Calculated properties

IrPd7 (Fm-3m, no. 225) was studied in r²SCAN+SOC, where its density of states within about 0.4 eV of the Fermi level equals 1.520 states/eV per atom.
Within DFT (PBEsol), the (111) surface of Ni (Fm-3m) (8.0 Å film) is found to have a mean distance to the nearest neighbour of 2.426 Å, a distance between the film's outermost nuclei of 5.938 Å and a shortest distance between two atoms of 2.426 Å.
Within PBEsol+DMFT, ZrTiZn4 (F-43m) is found to have a largest lasting moment of a d shell in the paramagnet of 1.135 μB and a largest instantaneous moment of a d shell of 1.979 μB.
Within DFT (r2SCAN), an Y substitutional on Sc (Y_Sc) (next to 4 Ga, 3 Pd and 1 Rh) in Sc4RhPdGa2 (R-3m, no. 166) (sublattice concentration 1/16) is found to have a lattice constant a of 4.690 Å, a lattice constant c of 23.03 Å, a mean distance from the doped site to its 8 nearest neighbours of 2.976 Å and a change in volume per atom of 1.369 %.
Within hybrid DFT (HSE06), a neutral Zr antisite on the Mg site (Zr_Mg) (next to 5 Au, 4 Mg and 4 Zr) in Mg3ZrAu2 (Pmc2_1, no. 26) (24-atom simulation cell) is found to have a density of states within about 0.4 eV of the Fermi level of 0.458 states/eV per atom.
A neutral N vacancy (Vac_N) (next to 3 Mo and 3 V) in VMo3N4 (P-6m2, no. 187) (32-atom simulation cell) was studied in DFT-LDA, where its density of states within about 0.4 eV of the Fermi level equals 0.437 states/eV per atom.
Within WC, an As substitutional on Te (As_Te) (next to 1 Cd, 2 Mg and 1 Zn) in MgCdZn2Te4 (Pm, no. 6) (12.5% As substitution) (remark: doubtful) is found to have a net spin moment of the cell of 0.079 μB and a largest spin moment on one atom of 0.025 μB.
Ca3Hf2TiIr3Ga3 (Imm2, no. 44) was studied in DFT (r2SCAN), where its bulk modulus equals 132 GPa.
Within DFT (r2SCAN), Li2BaSrBi2 (P-3m1, no. 164) is found to have a hole mass (harmonic mean over directions) of 0.168 m_e.
Within PBEsol+DMFT, Sn substituting for Co in Mg2CrCo3S8 (R-3m) (1 in 6) (remark: not the ground state) is found to have a largest lasting moment of a d shell in the paramagnet of 3.076 μB and a largest instantaneous moment of a d shell of 3.288 μB.
Within MS-B86bl, a CaSc2Pt3(101) slab (P4/mmm, no. 123) (12.4 Å thick layer) (remark: doubtful: it includes the strain energy of another functional's geometry) is found to have a surface energy of 1.57 J/m².
Neutral interstitial Te (Te_i) in Cd3Hg3S5Te (P3m1, no. 156) (36-atom simulation cell) was studied in hybrid DFT (HSE06), where its calculated widest gap near the Fermi level equals 0.478 eV and its calculated gap between filled and empty levels equals 0.478 eV.
A neutral Zn interstitial in CdZn7SeTe7 (Pm) (32-atom cell, from the pure elements) was studied in r²SCAN+SOC (remark: doubtful: it includes the strain energy of another functional's geometry), where its formation energy equals 2.13 eV.
Within hybrid DFT (HSE06), a Ti3VC2N2(010) slab (C2/m, no. 12) (7.5 Å thick layer) (remark: doubtful: the average over energy may be far from the value at the Fermi level itself, and can even change the other way) is found to have a density of states within about 0.2 eV of the Fermi level of 0.349 states/eV per atom.
Within DFT (r2SCAN), a neutral O vacancy in BaSr2InO (P4/mmm) (30-atom cell) is found to have a mean outward shift of the defect site's first shell of neighbours of 0.148 Å and a largest shift of a host atom of 0.179 Å.
A nanosheet of copper sulfate was studied in PBEsol+SOC, where its largest spin moment on one atom equals 0.576 μB and its largest orbital moment on one atom, in size equals 0.056 μB.